First-principles data

r2SCAN predicts that Cu2F8Zn (P2_1/c, monoclinic) (at 300 K) has a median phonon group velocity (heat-carrying modes, κ_max direction) of 1.7 km s⁻¹ and a median lifetime of heat-carrying phonons along the direction of highest thermal conductivity of 5.8 ps.